| Compound | System | Functional | Remark | Initial-state Zn 1s core-level binding energy shift relative to the Zn average in the defect-free film [eV] | Initial-state contribution to the Zn 1s binding energy shift, referenced to the same atom with no defect present [eV] |
|---|---|---|---|---|---|
| amorphous 1:3:6 indium-gallium-zinc oxide | Zn atom (bonded to 4 O; to 5 O without the defect; 3.09 Å from the defect) at an O vacancy (charge +2; the missing O was bonded to 1 In and 3 Zn; nearest metals Zn at 2.0 Å, Zn at 2.0 Å, In at 2.4 Å, Zn at 2.5 Å and Zn at 2.9 Å) | r2SCAN | not checked against measurements; a learned potential made the glass; without the cell's charged background, about 0.2 eV higher per unit of positive charge; with the core hole its sign may differ | 0.32 | 0.12 |
| a-InZnO (In:Zn = 1:5) | Zn atom (bonded to 4 O; 3.35 Å from the defect) (the higher in shift of 2 such) at an O vacancy (charge 0; the missing O was bonded to 2 In and 2 Zn; nearest metals In at 1.7 Å, Zn at 1.9 Å, Zn at 2.1 Å, In at 2.9 Å and Zn at 3.2 Å) | r2SCAN | not checked against measurements; a learned potential made the glass; it may ionize in a larger cell; with the core hole its sign may differ | 0.10 | 0.13 |
| a-GaZnO (Ga:Zn = 1:5) | Zn atom (bonded to 3 O and 1 H; to 4 O without the defect; 1.72 Å from the defect) at an O vacancy holding one H (charge +1; as H on metal; the missing O was bonded to 1 Ga and 3 Zn; nearest metals Ga at 1.7 Å, Zn at 2.0 Å, Zn at 2.3 Å, Zn at 2.4 Å and Zn at 3.4 Å) | r2SCAN | not checked against measurements; a learned potential made the glass; without the cell's charged background, about 0.2 eV higher per unit of positive charge; with the core hole its sign may differ | 0.68 | 0.81 |
| a-InZnO (In:Zn = 1:2) | Zn atom (bonded to 5 O; 3.71 Å from the defect) at interstitial H (charge -1; as a hydroxyl; nearest metals Zn at 2.3 Å, In at 2.4 Å, Zn at 2.5 Å, Zn at 2.6 Å and In at 3.1 Å) | r2SCAN | not checked against measurements; a learned potential made the glass; it may ionize in a larger cell; metals trap two of the electrons, and in HSE06 such forms are almost never as stable as charge +1; includes a lasting rearrangement of the glass; without the cell's charged background, about 0.2 eV higher per unit of positive charge; with the core hole its sign may differ | -0.16 | 0.01 |
| amorphous In-Ga-Zn oxide (In:Ga:Zn = 1:4:1) | Zn atom (bonded to 4 O; 3.61 Å from the defect) at interstitial H (charge +1; as a hydroxyl; nearest metals Ga at 2.3 Å, In at 2.8 Å, Ga at 3.0 Å, Zn at 3.1 Å and Ga at 3.2 Å) | r2SCAN | not checked against measurements; a learned potential made the glass; includes a lasting rearrangement of the glass; without the cell's charged background, about 0.2 eV higher per unit of positive charge; with the core hole its sign may differ | -0.29 | -0.01 |
| amorphous 2:1:3 indium-gallium-zinc oxide | Zn atom (bonded to 5 O; 2.62 Å from the defect) at interstitial H (charge +1; as a hydroxyl; nearest metals Ga at 2.4 Å, Zn at 2.6 Å, Zn at 2.7 Å, In at 2.7 Å and Ga at 3.0 Å) | r2SCAN | not checked against measurements; a learned potential made the glass; without the cell's charged background, about 0.2 eV higher per unit of positive charge; with the core hole its sign may differ | 0.30 | 0.16 |
| amorphous 2:1:2 indium-gallium-zinc oxide | Zn atom (bonded to 4 O; 3.31 Å from the defect) at interstitial H (charge +1; as a hydroxyl; nearest metals Zn at 2.5 Å, Ga at 2.5 Å, Zn at 2.5 Å, In at 2.7 Å and In at 2.7 Å) | r2SCAN | not checked against measurements; a learned potential made the glass; includes a lasting rearrangement of the glass; without the cell's charged background, about 0.2 eV higher per unit of positive charge; with the core hole its sign may differ | -0.18 | 0.09 |
| a-InZnO (In:Zn = 1:1) | Zn atom (bonded to 4 O; 2.64 Å from the defect) at interstitial H (charge -1; as a hydroxyl; nearest metals Zn at 2.4 Å, Zn at 2.5 Å, Zn at 2.6 Å, Zn at 2.8 Å and In at 3.3 Å) | r2SCAN | not checked against measurements; a learned potential made the glass; it may ionize in a larger cell; metals trap two of the electrons, and in HSE06 such forms are almost never as stable as charge +1; without the cell's charged background, about 0.2 eV higher per unit of positive charge; with the core hole its sign may differ | 0.20 | 0.15 |
| a-InZnO (In:Zn = 1:3) | Zn atom (bonded to 4 O; to 5 O without the defect; 1.95 Å from the defect) at an O vacancy (charge +2; the missing O was bonded to 4 Zn; nearest metals Zn at 1.8 Å, Zn at 1.9 Å, Zn at 2.0 Å, Zn at 2.1 Å and Zn at 3.0 Å) | r2SCAN | not checked against measurements; a learned potential made the glass; without the cell's charged background, about 0.2 eV higher per unit of positive charge; with the core hole its sign may differ | 0.17 | 0.15 |
| low-density amorphous InGaZnO4 (5.24 g/cm³) | Zn atom (bonded to 4 O; 3.27 Å from the defect) at an O vacancy holding one H (charge -1; as H on metal; the missing O was bonded to 1 In, 1 Ga and 1 Zn; nearest metals Ga at 1.5 Å, Zn at 1.7 Å, In at 2.3 Å, Zn at 3.0 Å and Zn at 3.3 Å) | r2SCAN | not checked against measurements; a learned potential made the glass; it may ionize in a larger cell; metals trap two of the electrons, and in HSE06 such forms are almost never as stable as charge +1; without the cell's charged background, about 0.2 eV higher per unit of positive charge; with the core hole its sign may differ | -0.18 | -0.03 |
| amorphous 1:3:2 indium-gallium-zinc oxide | Zn atom (bonded to 5 O; 3.53 Å from the defect) at an O vacancy (charge 0; the missing O was bonded to 2 Ga and 1 Zn; nearest metals Ga at 1.5 Å, Ga at 1.6 Å, Zn at 1.9 Å, Ga at 3.5 Å and Zn at 3.5 Å) | r2SCAN | not checked against measurements; a learned potential made the glass; with the core hole its sign may differ | -0.04 | -0.11 |
| a-GaZnO (Ga:Zn = 2:1) | Zn atom (bonded to 4 O; 2.38 Å from the defect) at an O vacancy (charge 0; the missing O was bonded to 2 Ga and 1 Zn; nearest metals Ga at 1.4 Å, Ga at 1.6 Å, Zn at 2.4 Å, Ga at 3.1 Å and Ga at 3.3 Å) | r2SCAN | not checked against measurements; a learned potential made the glass; with the core hole its sign may differ | 0.52 | 0.21 |